Simulation summary

Task: estimate the optB86b-vdW result for Zr$_2$AgCd [P4/mmm].
Answer: density 8.32 g/cm^3, energy above the convex hull of competing phases 50 meV per atom and D(E$_F$) 0.93 per eV per atom

Task: estimate the r2SCAN+rVV10 result for La2C [R-3m].
Answer: density 5.80 g/cm^3, energy above the convex hull of competing phases -35 meV per atom, E$_{coh}$ per atom 5.61 eV atom⁻¹ and D(E$_F$) 0.60 per eV per atom

Task: estimate the r²SCAN result for BaSr$_2$Zn$_3$Si$_3$ [P-6m2].
Answer: density 4.40 g/cm^3, energy above the convex hull of competing phases 19 meV per atom, E$_{coh}$ per atom 3.15 eV atom⁻¹ and D(E$_F$) 0.38 per eV per atom

Q: What does r2SCAN+U+rVV10 give for Ba4MnCrO4(CO3)2 [C2]?
A: The density is 5.35 g/cm^3 and the energy above the convex hull of competing phases is 43 meV per atom.

Q: What does r2SCAN+U give for CaLaV$_2$O$_6$ [P2$_1$]?
A: The density is 5.45 g/cm^3 and the energy above the convex hull of competing phases is -6 meV per atom.

Q: What does DFT-LDA give for HfOsSi [P-62m]?
A: The density is 14.54 g/cm^3 and the D(E$_F$) is 0.41 per eV per atom.

Task: estimate the r2SCAN+rVV10 result for Zr2Br3Cl3 [Pmmn].
Answer: density 3.81 g/cm^3, energy above the convex hull of competing phases 8 meV per atom and E$_{coh}$ per atom 4.39 eV atom⁻¹

Task: estimate the r²SCAN result for RhSbO4 [Pnc2].
Answer: density 7.26 g/cm^3, energy above the convex hull of competing phases 20 meV per atom and E$_{coh}$ per atom 4.51 eV atom⁻¹

Q: What does r²SCAN give for ScV$_4$C$_5$ [R-3m]?
A: The density is 5.41 g/cm^3, the energy above the convex hull of competing phases is 79 meV per atom, the E$_{coh}$ per atom is 6.62 eV atom⁻¹ and the D(E$_F$) is 0.42 per eV per atom.

Q: What does GGA-PBEsol give for Co$_3$NiBeB$_3$ [Pm]?
A: The density is 7.40 g/cm^3 and the D(E$_F$) is 0.11 per eV per atom.

Q: What does r2SCAN+rVV10 give for Ra3MnS5 [P63/m]?
A: The density is 6.11 g/cm^3, the energy above the convex hull of competing phases is 56 meV per atom and the E$_{coh}$ per atom is 4.44 eV atom⁻¹.

Task: estimate the r2SCAN+D3 result for (BrCl)(ICl) [Aem2].
Answer: density 3.65 g/cm^3

Q: What does r²SCAN give for NaBi [P4/mmm]?
A: The density is 6.82 g/cm^3, the energy above the convex hull of competing phases is -45 meV per atom, the E$_{coh}$ per atom is 2.07 eV atom⁻¹ and the D(E$_F$) is 0.33 per eV per atom.
In experiments on NaBi (P4/mmm), the density is 6.65 g/cm³ (X-ray).

Q: What does r²SCAN give for Na$_3$Ca$_2$Ac$_3$S$_8$ [R-3m]?
A: The density is 4.28 g/cm^3, the energy above the convex hull of competing phases is 35 meV per atom and the E$_{coh}$ per atom is 4.76 eV atom⁻¹.

Task: estimate the r²SCAN result for PrFeCo3Si4 [I4/mmm].
Answer: density 6.81 g/cm^3 and D(E$_F$) 0.353 per eV per atom

Task: estimate the r2SCAN+rVV10 result for BaMg$_2$P$_2$ [P-3m1].
Answer: density 3.31 g/cm^3, energy above the convex hull of competing phases -120 meV per atom and E$_{coh}$ per atom 3.72 eV atom⁻¹